DFT results

| Compound | Case | Functional | Remark | Initial-state O 1s binding-energy shift (relative to its element's mean in the defect-free film) [eV] | Initial-state O 1s binding-energy shift (relative to the same atom without the defect) [eV] |
|---|---|---|---|---|---|
| a-InZnO (In:Zn = 2:1) | O atom (bonded to 3 In and 1 Zn; 2.97 Å from the defect) at interstitial H (charge -1; as a hydroxyl; nearest metals In at 2.4 Å, In at 2.7 Å, In at 2.7 Å, In at 2.8 Å and Zn at 2.8 Å) | DFT (r2SCAN) | not checked against measurements; a learned potential made the glass; the structure isn't a minimum in HSE06; it may ionize in a larger cell; metals trap two of the electrons, and in HSE06 such forms are almost never as stable as charge +1; without the cell's charged background, about 0.2 eV higher per unit of positive charge; with the core hole its sign may differ | 0.29 | -0.08 |
| amorphous mixed oxide of indium, gallium and zinc in the atomic proportions 5:1:3 | O atom (bonded to 2 In and 1 Zn; 2.89 Å from the defect) at an O vacancy with one H 2.5 Å away (charge -1; as H on metal; the missing O was bonded to 3 In and 1 Zn; the metals nearest to the vacant site are In at 1.6 Å, In at 1.8 Å, Zn at 2.7 Å, In at 2.7 Å and In at 3.3 Å) | DFT (r2SCAN) | not checked against measurements; a learned potential made the glass; metals trap two of the electrons, and in HSE06 such forms are almost never as stable as charge +1; without the cell's charged background, about 0.2 eV higher per unit of positive charge; with the core hole its sign may differ | -0.56 | 0.00 |
| amorphous In-Zn oxide (In:Zn = 1:2) | O atom (bonded to 2 In and 2 Zn; 3.81 Å from the defect) at interstitial H (charge +1; as a hydroxyl; nearest metals Zn at 2.4 Å, Zn at 2.5 Å, Zn at 2.5 Å, In at 2.6 Å and Zn at 2.6 Å) | DFT (r2SCAN) | not checked against measurements; a learned potential made the glass; without the cell's charged background, about 0.2 eV higher per unit of positive charge; with the core hole its sign may differ | 0.20 | 0.11 |
| amorphous mixed oxide of indium, gallium and zinc in the atomic proportions 2:1:2 | O atom (bonded to 1 In, 1 Ga and 2 Zn; to 1 Ga and 2 Zn without the defect; 3.77 Å from the defect) at an O vacancy holding two H (charge +2; as one H on metal and a hydroxyl; the missing O was bonded to 1 In, 1 Ga and 1 Zn; nearest metals Ga at 1.7 Å, In at 2.3 Å, Zn at 2.4 Å, In at 3.3 Å and Zn at 3.4 Å) | DFT (r2SCAN) | not checked against measurements; a learned potential made the glass; without the cell's charged background, about 0.2 eV higher per unit of positive charge; with the core hole its sign may differ | 0.19 | 0.03 |
| amorphous mixed oxide of indium, gallium and zinc in the atomic proportions 2:1:3 | O atom (bonded to 1 In, 1 Ga and 1 Zn; 3.20 Å from the defect) at interstitial H (charge -1; as H on metal; nearest metals Ga at 1.6 Å, In at 1.9 Å, Zn at 2.7 Å, Zn at 3.0 Å and Ga at 3.2 Å) | DFT (r2SCAN) | not checked against measurements; a learned potential made the glass; usually not the lowest form at this charge; without the cell's charged background, about 0.2 eV higher per unit of positive charge; with the core hole its sign may differ | -0.46 | -0.13 |
| amorphous mixed oxide of indium, gallium and zinc in the atomic proportions 3:1:1 | O atom (bonded to 2 In and 2 Zn; 3.37 Å from the defect) at interstitial H (charge +1; as a hydroxyl; nearest metals Ga at 2.4 Å, Zn at 2.4 Å, Zn at 2.7 Å, In at 3.0 Å and In at 3.2 Å) | DFT (r2SCAN) | not checked against measurements; a learned potential made the glass; without the cell's charged background, about 0.2 eV higher per unit of positive charge; with the core hole its sign may differ | -0.02 | 0.15 |
| amorphous mixed oxide of indium, gallium and zinc in the atomic proportions 2:3:1 | O atom (bonded to 2 In and 2 Ga; 3.55 Å from the defect) at an O vacancy (charge +2; the missing O was bonded to 1 In, 2 Ga and 1 Zn; nearest metals In at 2.0 Å, Ga at 2.0 Å, Zn at 2.2 Å, Ga at 2.4 Å and Ga at 3.4 Å) | DFT (r2SCAN) | not checked against measurements; a learned potential made the glass; includes a lasting rearrangement of the glass; without the cell's charged background, about 0.2 eV higher per unit of positive charge; with the core hole its sign may differ | -0.48 | -0.46 |
| Ga2O3 with an amorphous structure | O atom (bonded to 3 Ga; 3.61 Å from the defect) (the lower in shift of 2 such) at interstitial H (charge -1; as a hydroxyl; nearest metals Ga at 2.3 Å, Ga at 2.5 Å, Ga at 2.7 Å, Ga at 2.8 Å and Ga at 3.0 Å) | DFT (r2SCAN) | not checked against measurements; a learned potential made the glass; metals trap two of the electrons; includes a lasting rearrangement of the glass; without the cell's charged background, about 0.2 eV higher per unit of positive charge; with the core hole its sign may differ | -0.53 | 0.18 |
| a-InZnO (In:Zn = 1:1) | O atom (bonded to 1 In and 2 Zn; 2.46 Å from the defect) at an O vacancy (charge 0; the missing O was bonded to 1 In and 3 Zn; nearest metals In at 1.5 Å, Zn at 1.9 Å, Zn at 2.2 Å, Zn at 2.9 Å and Zn at 3.3 Å) | DFT (r2SCAN) | not checked against measurements; a learned potential made the glass; with the core hole its sign may differ | -0.35 | 0.15 |
| a-InGaO (In:Ga = 1:5) | O atom (bonded to 3 Ga; 2.47 Å from the defect) at interstitial H (charge -1; as H on metal; nearest metals Ga at 1.5 Å, Ga at 2.3 Å, Ga at 2.9 Å, Ga at 3.3 Å and In at 3.4 Å) | DFT (r2SCAN) | not checked against measurements; a learned potential made the glass; usually not the lowest form at this charge; without the cell's charged background, about 0.2 eV higher per unit of positive charge; with the core hole its sign may differ | -0.33 | 0.01 |
| InGaZnO4 with an amorphous structure | O atom (bonded to 1 In, 1 Ga and 1 Zn; to 3 In, 1 Ga and 1 Zn without the defect; 3.83 Å from the defect) at an O vacancy with one H 2.3 Å away (charge -1; as H on metal; the missing O was bonded to 3 In and 1 Ga; the metals nearest to the vacant site are In at 1.9 Å, In at 1.9 Å, Ga at 2.1 Å, In at 2.6 Å and Ga at 3.6 Å) | DFT (r2SCAN) | not checked against measurements; a learned potential made the glass; it may ionize in a larger cell; metals trap two of the electrons, and in HSE06 such forms are almost never as stable as charge +1; without the cell's charged background, about 0.2 eV higher per unit of positive charge; with the core hole its sign may differ | -0.07 | -0.16 |
| a-GaZnO (Ga:Zn = 1:5) | O atom (bonded to 4 Zn; 3.78 Å from the defect) (the lower in shift of 2 such) at interstitial H (charge -1; as a hydroxyl; nearest metals Zn at 2.3 Å, Zn at 2.4 Å, Zn at 2.6 Å, Ga at 2.6 Å and Zn at 2.6 Å) | DFT (r2SCAN) | not checked against measurements; a learned potential made the glass; metals trap two of the electrons, and in HSE06 such forms are almost never as stable as charge +1; includes a lasting rearrangement of the glass; without the cell's charged background, about 0.2 eV higher per unit of positive charge; with the core hole its sign may differ | -0.40 | -0.29 |
| amorphous mixed oxide of indium, gallium and zinc in the atomic proportions 1:4:1 | O atom (bonded to 1 In and 2 Ga; 2.73 Å from the defect) at interstitial H (charge +1; as a hydroxyl; nearest metals Ga at 2.3 Å, In at 2.5 Å, In at 2.5 Å, Ga at 2.6 Å and Ga at 2.8 Å) | DFT (r2SCAN) | not checked against measurements; a learned potential made the glass; without the cell's charged background, about 0.2 eV higher per unit of positive charge; with the core hole its sign may differ | 0.53 | 0.33 |
| amorphous In-Ga-Zn oxide (In:Ga:Zn = 2:1:1) | O atom (bonded to 1 In and 2 Ga; 3.99 Å from the defect) at an O vacancy (charge +2; the missing O was bonded to 1 In, 2 Ga and 1 Zn; nearest metals In at 1.9 Å, Ga at 2.2 Å, Zn at 2.2 Å, Ga at 2.3 Å and Zn at 2.9 Å) | DFT (r2SCAN) | not checked against measurements; a learned potential made the glass; without the cell's charged background, about 0.2 eV higher per unit of positive charge; with the core hole its sign may differ | 0.36 | 0.61 |
| amorphous In-Zn oxide (In:Zn = 1:5) | O atom (bonded to 2 In and 2 Zn; 3.57 Å from the defect) at interstitial H (charge +1; as a hydroxyl; nearest metals Zn at 2.3 Å, Zn at 2.4 Å, Zn at 2.8 Å, Zn at 2.8 Å and Zn at 2.8 Å) | DFT (r2SCAN) | not checked against measurements; a learned potential made the glass; without the cell's charged background, about 0.2 eV higher per unit of positive charge; with the core hole its sign may differ | -0.18 | 0.18 |
| a-InGaO (In:Ga = 2:1) | O atom (bonded to 3 In; 3.55 Å from the defect) at an O vacancy with one H 2.6 Å away (charge -1; as H on metal; the missing O was bonded to 3 In and 1 Ga; the metals nearest to the vacant site are In at 1.7 Å, Ga at 2.2 Å, In at 2.2 Å, Ga at 2.5 Å and Ga at 3.5 Å) | DFT (r2SCAN) | not checked against measurements; a learned potential made the glass; metals trap two of the electrons, and in HSE06 such forms are almost never as stable as charge +1; without the cell's charged background, about 0.2 eV higher per unit of positive charge; with the core hole its sign may differ | -0.29 | 0.09 |